First-principles data

Compound	Symmetry	Case	Theory	Result
V₂WNbS₈	P3m1, trigonal	-	vdW-DF-C09	average DOS within approximately ±0.4 eV of the Fermi level 0.495 states/eV per atom; spin polarization near the Fermi level -7.38 %; highest spin magnetic moment among all atomic sites 0.641 μ_B
Zr₃HfP₄	Pm3̄m, cubic	neutral Zr-site vacancy (VZr), supercell of 32 atoms	r2SCAN+SOC	average DOS within approximately ±0.4 eV of the Fermi level 0.420 states/eV per atom
Ti₇HfN₈	C2/m, monoclinic	substitutional Mo on the Ti site (MoTi) (site 4 of 4), site fraction 1/21	DFT (r2SCAN)	average DOS within approximately ±0.4 eV of the Fermi level 0.408 states/eV per atom
InPt₄Pd₄	I4/mmm, tetragonal	-	hybrid DFT (HSE06)	average DOS within approximately ±0.4 eV of the Fermi level 0.662 states/eV per atom; ΔE_mix vs. I4/mmm Pt₈In and I4/mmm Pd₈In -27.54 meV per atom